Computed values

* Ti3Sb/AlN(10-10): r²SCAN with HSE06 band edges (remark: this method failed its lab check) electron barrier 2.55 eV, hole barrier 3.06 eV
* rhombohedral InSe(0001) contacted by trigonal Ti3O(0001): r²SCAN+rVV10 with HSE06 band edges (remark: this method failed a lab check: a barrier's change between two metals on one substrate) electron barrier 0.55 eV, hole barrier 0.57 eV